DFT results

hexagonal perovskite BaNiO3, La-on-Ba substitution by r²SCAN with HSE06 band edges (remark: further charges may be stable) -> trap level Et − Ev (1+/0) 2.41 eV, trap depth Ec − Et (1+/0) 0.84 eV
barium tetragermanate-type BaSi4O9 in P321, Ba self-interstitial by r²SCAN with HSE06 band edges (remark: further charges may be stable) -> trap level Et − Ev (2+/1+) 4.83 eV, trap depth Ec − Et (2+/1+) 1.62 eV, trap depth Ec − Et (1+/0) 0.25 eV
hexagonal tungsten bronze-type AlF3, S-on-F substitution, Wyck. 16h, x/a = 0.18, y/b = 0.11, z/c = 0.53 by r²SCAN with HSE06 band edges (remark: further charges may be stable) -> trap level Et − Ev (3+/2+) 1.23 eV
Na4HgP2 in R-3m, Hg self-interstitial by HSE06 -> trap level Et − Ev (2+/0) 0.33 eV, trap depth Ec − Et (2+/0) 1.25 eV
BaSn2O2(OH)2 in P21/m, vacancy on the H sublattice, site multiplicity 2, Wyckoff letter e, coordinates 0.7 0.25 0.78 by r²SCAN+rVV10 with HSE06 band edges (remark: further charges may be stable) -> trap level Et − Ev (1+/0) 0.59 eV, trap depth Ec − Et (1+/0) 2.06 eV, trap level Et − Ev (0/1−) 0.70 eV, trap depth Ec − Et (0/1−) 1.95 eV
bulk Janus 3R-MoSeS, vacancy on the Se sublattice by HSE06 -> trap level Et − Ev (0/1−) 0.65 eV, trap depth Ec − Et (0/1−) 0.72 eV, trap level Et − Ev (1−/2−) 1.09 eV, trap depth Ec − Et (1−/2−) 0.27 eV
kyawthuite (BiSbO4), Bi self-interstitial by r²SCAN with HSE06 band edges (remark: further charges may be stable) -> trap level Et − Ev (5+/3+) 0.51 eV
α-FeP4 in P21/c, O on P's site, site 4e at 0.35 0.11 0.15 by HSE06 -> trap level Et − Ev (1+/0) 1.13 eV, trap depth Ec − Et (1+/0) 0.91 eV, trap level Et − Ev (0/1−) 1.44 eV, trap depth Ec − Et (0/1−) 0.60 eV
Sc2GeSe4 in Fd-3m, interstitial H atom by HSE06 -> trap level Et − Ev (1+/1−) 0.22 eV, trap depth Ec − Et (1+/1−) 1.03 eV
amorphous Al50N50, Te-on-Al substitution, average over sites by r2SCAN (remark: the same calculation in HSE06 failed its lab check in oxides; a learned potential made the glass) -> trap level Et − Ev (3+/2+) -0.36 eV, trap level Et − Ev (3+/1+) -0.26 eV
Bi3(TeO6)(BO3) in P63, Co-on-Te substitution by r²SCAN with HSE06 band edges (remark: further charges may be stable) -> trap level Et − Ev (3+/2+) 0.23 eV
diamond cubic Si in Fd-3m, Pt on Si's site by HSE06 -> trap level Et − Ev (1+/0) 0.42 eV, trap depth Ec − Et (1+/0) 0.73 eV, trap level Et − Ev (0/1−) 0.96 eV, trap depth Ec − Et (0/1−) 0.18 eV; vs measured: Si (Fd-3m): defect level above the valence band = 0.32 eV (for Pt, donor), defect level below the conduction band = 0.82 eV (for Pt, donor), defect level above the valence band = 0.42 eV (for Pt, acceptor, lower of two levels), defect level below the conduction band = 0.23 eV (for Pt, acceptor, -/0, substitutional)
Ba4Bi2O in I4mm, vacancy on the Bi sublattice, 2a position with (x, y, z) = (0, 0, 0.53) by DD-RSH-CAM -> trap level Et − Ev (2+/1+) 0.64 eV, trap depth Ec − Et (2+/1+) 0.47 eV, trap level Et − Ev (1+/0) 1.12 eV, trap depth Ec − Et (1+/0) 0.00 eV
Ca2LaNbO6 in Pc, W-on-Nb substitution by r²SCAN with HSE06 band edges -> trap level Et − Ev (1+/0) 4.08 eV, trap depth Ec − Et (1+/0) 1.02 eV, trap level Et − Ev (0/1−) 4.51 eV, trap depth Ec − Et (0/1−) 0.59 eV
ordered Ga0.5Al0.5Sb in P-4m2, Sb on the Ga site by HSE06 (remark: further charges may be stable) -> trap level Et − Ev (2+/1+) 0.38 eV, trap depth Ec − Et (2+/1+) 0.72 eV, trap level Et − Ev (1+/0) 0.71 eV, trap depth Ec − Et (1+/0) 0.39 eV
ZnInGaO4 in R3m, vanadium-on-Ga substitution by DD-RSH-CAM (remark: this method failed its lab check on such levels) -> trap level Et − Ev (2+/1+) 1.52 eV, trap depth Ec − Et (2+/1+) 2.94 eV
LaV2O6(IO3) in Pbcm, Ni-on-vanadium substitution, Wyckoff site 4c, atomic coordinates 0.47, 0.25, 0 by r²SCAN with HSE06 band edges -> trap level Et − Ev (1+/0) 1.85 eV, trap depth Ec − Et (1+/0) 2.10 eV
SrZr4(PO4)6 in R-3, vacancy on the O sublattice, 18f site at (0.0, 0.18, 0.09) by r²SCAN with HSE06 band edges -> trap level Et − Ev (1−/2−) 6.31 eV, trap depth Ec − Et (1−/2−) 0.11 eV
Ca4GeP4 in P42/nmc, C-on-P substitution by HSE06 -> trap level Et − Ev (0/1−) 0.62 eV, trap depth Ec − Et (0/1−) 0.19 eV
Lu4Hf3O12 in P-1, Nb on Hf's site, site 1a at 0 0 0 by r²SCAN with HSE06 band edges -> trap level Et − Ev (2−/3−) 5.38 eV, trap depth Ec − Et (2−/3−) 0.82 eV
walstromite (BaCa2Si3O9), vacancy on the Ca sublattice, Wyckoff site 2i, x = 0.27, y = 0.22, z = 0.49 by HSE06 -> trap level Et − Ev (1−/2−) 1.41 eV, trap depth Ec − Et (1−/2−) 5.10 eV
Na2PtSe2 in Cmc21, interstitial H atom by DD-RSH-CAM -> trap level Et − Ev (1+/1−) 1.34 eV, trap depth Ec − Et (1+/1−) 1.04 eV
Sr4Cu2O7 in P21/c, Cu self-interstitial by r²SCAN with HSE06 band edges (remark: further charges may be stable) -> trap level Et − Ev (3+/1+) 0.27 eV
ordered Ba1.5Ca0.5Si in Ibam, vacancy on the Ca sublattice by HSE06 (remark: further charges may be stable) -> trap level Et − Ev (3+/2+) 0.00 eV, trap depth Ec − Et (3+/2+) 0.34 eV, trap level Et − Ev (2+/2−) 0.10 eV, trap depth Ec − Et (2+/2−) 0.24 eV